Calculated properties

LAK on r²SCAN geometries gives a Ga atom (neighbours O at 1.84, 1.89, 2.03 and 2.09 Å; H at 1.62 Å; nearest metal Zn at 2.80 Å; 1.62 Å from the defect) at interstitial H (charge -1; as H on metal; nearest metals Ga at 1.6 Å, Zn at 2.0 Å, Ga at 2.6 Å, Zn at 3.1 Å and In at 3.2 Å) in amorphous InGaZnO4 of low density (5.53 g/cm³) (remark: such values missed their lab check; a learned potential made the glass; usually not the lowest form at this charge) a C_Q (e²qQ/h) of ⁷¹Ga of 22.1 MHz and a η_Q of 0.87.